LAK gives an O vacancy in a stack of orthorhombic Hf0.5Zr0.5O2 between TiN(111) electrodes (3.6 Å from the surface atomic plane of the electrode at interface 2, on an orthorhombic Hf$_{0.5}$Zr$_{0.5}$O$_2$ site coordinated to 2 Hf and 1 Zr, areal concentration 6.3×10¹³ cm⁻²) (remark: one site in one model; the oxide holds a little charge at the Fermi level; only its sign was checked against measurements) a shift of the electron barrier (positive if the effective work function rises) of 0.06 eV.
HSE06 predicts that La replacing Hf in the TiN(001)/m-HfO$_2$(010)/TiN(001) stack with 3.7 additional O per square nanometre (at interface 1, 2.8 Å from the electrode's outer plane, bonded to 6 O, 9.4×10¹³ per cm²) (remark: one site in one model; only its sign was checked against measurements) has a shift of the electron barrier (positive if the effective work function rises) of 0.32 eV.
r2SCAN predicts that V_O in a TaN(001)/m-HfO$_2$(001)/TaN(001) stack (1.9 Å from the terminating plane of the electrode at interface 2, local bonding 2 Hf + 1 Ta, density per area 7.5×10¹³ cm⁻²) (remark: one site in one model; includes another atom's leaving its site; only its sign was checked against measurements) has a shift of the electron barrier (positive if the effective work function rises) of -0.06 eV.
LAK gives O at C's lattice site in an m-HfO$_2$(001) stack between Ti$_3$AlC(001) electrodes (N = 7.5×10¹³ cm⁻², inside the electrode at 2.1 Å from interface 1, first shell of 6 Ti) (remark: one site in one model; only its sign was checked against measurements) a shift of the electron barrier (positive if the effective work function rises) of 0.03 eV.
PBEsol gives an nitrogen vacancy in a stack of a-ZrO$_2$ between two TiN(001) electrodes (N = 8.6×10¹³ cm⁻², inside the electrode at 4.2 Å from interface 1, first shell of 6 Ti) (remark: one site in one model; the oxide holds a little charge at the Fermi level; only its sign was checked against measurements) a shift of the electron barrier (positive if the effective work function rises) of -0.02 eV.